Cl/Si(100) at a coverage of 13.5 nm⁻² (substrate initially bare with p(2×2) buckled dimers), recoil ejection of SiCl3 from the surface, individual trajectory after a 3.445 eV surface-normal kick toward the vacuum on SiCl₃ as a whole, linked to the slab by 1 Si–Si bond, its Si located 1.88 Å below the uppermost atom, 1.18 nm² cell at 0 K by r²SCAN molecular dynamics (remark: may be off, as the trajectory didn't conserve energy well) => potential energy change at 532.43 fs 2.74 eV, potential energy change at 774.89 fs 2.43 eV, potential energy change at 890.15 fs 2.39 eV